First-principles data

Crystal, System, Method, Remark, Result
GeO2 on Ge(001), O atom (bonded to 2 Ge at 1.76 to 1.77 Å with an angle of 154°; 1.8 Å from the defect's centre; 0.5 Å into the Ge from the interface) at a Ge dangling bond (backed by two Ge and one O) (charge 0; spin moment 1 μB; 0.8 Å into the Ge from the interface) in a stack, r2SCAN ΔSCF on HSE06 geometries, atoms' shifts narrowly missed their lab check; one small model of the interface; the mean of any spin-split line; includes this model's interface dipole, O 1s chemical shift from the average binding energy in the bulk-like region of the amorphous GeO2 in the absence of the defect -1.41 eV
amorphous HfO2 film on amorphous In3GaZn2O8, O atom (bonded to 1 O at 1.46 Å and 2 Hf at 2.19 to 2.32 Å; 2.7 Å from the defect's centre; 3.9 Å into the amorphous HfO2 from the interface) at interstitial O (charge 0; 2.8 Å into the amorphous HfO2 from the interface) in a stack, HSE06 ΔSCF, atoms' shifts narrowly missed their lab check; one small model of the interface; includes a wider rearrangement of the stack; atoms move off their sites, O 1s chemical shift from the average binding energy in the bulk-like region of the amorphous HfO2 in the absence of the defect 2.41 eV
adsorbate-free hexagonal La2O3(0001), "O atom (bonded to Ru) of intact adsorbed RuO4, 0.83 nm⁻² coverage", HSE06 ΔSCF on r2SCAN+rVV10 geometries, "not checked against measurements; a little less sure, as it converged slowly", O 1s core-level shift (CLS) from the line of O bound to Ru in gas-phase RuO4 -4.12 eV
"fluorinated anatase TiO2(101), with 5.2 terminal F and 5.2 bridging F per nm²", "O atom (bonded to H and C, and to Ti of the surface; donating an H bond to F) of intact adsorbed acetylacetone (enol), 0.86 nm⁻² coverage", HSE06 ΔSCF on r2SCAN+rVV10 geometries, not checked against measurements; a bond of the surface opens, core-electron binding-energy shift of O 1s relative to O bonded to H and C in Hacac vapour 2.00 eV
amorphous In-Ga oxide (In:Ga = 1:1), "O atom (neighbours Ga at 1.87 Å (which has 5 O), In at 2.13 Å (6 O), In at 2.20 Å (6 O), In at 2.31 Å (6 O)), defect-free, quenched sample 7", r2SCAN ΔSCF, not checked against measurements; a learned potential made the glass, O 1s core-level binding energy shift relative to the O average in the defect-free film -0.11 eV
amorphous ZrO2 on amorphous Al2O3, O atom (bonded to 1 Al at 1.82 Å and 2 Zr at 2.09 to 2.11 Å; 0.2 Å from the defect's centre; at the interface) at an O vacancy (charge +1; spin moment 1 μB; 0.1 Å into the amorphous Al2O3 from the interface) in a stack, HSE06 ΔSCF, atoms' shifts narrowly missed their lab check; one small model of the interface; the mean of any spin-split line; atoms move off their sites; the defect has rebonded away from its first site, XPS binding-energy shift of O 1s from the same atom's defect-free value 1.31 eV
amorphous In-Ga-Zn oxide (In:Ga:Zn = 4:1:1), "O atom (neighbours Zn at 2.05 Å (which has 4 O), In at 2.15 Å (5 O), In at 2.16 Å (6 O), In at 2.41 Å (6 O); 2.56 Å from the defect) at an O vacancy (charge +2; the missing O was bonded to 3 In and 2 Zn; nearest metals In at 2.3 Å, Zn at 2.5 Å, In at 2.5 Å, Zn at 2.5 Å and In at 2.6 Å)", r2SCAN ΔSCF, "not checked against measurements; a learned potential made the glass; includes a lasting rearrangement of the glass; without the cell's charged background, about 0.2 eV higher per unit of positive charge", O 1s core-level binding energy shift relative to the O average in the defect-free film 0.07 eV
(101) face of alpha-cristobalite SiO2 carrying 4.9 hydroxyls per square nanometre as single silanols, "O atom (bonded to C and Ta; one of 5 alike) of intact adsorbed Ta(OEt)5, 0.61 nm⁻² coverage", HSE06 ΔSCF on r2SCAN+rVV10 geometries, not checked against measurements, core-level O 1s binding-energy shift (relative to O bonded to C and Ta in gaseous Ta(OEt)5) -0.20 eV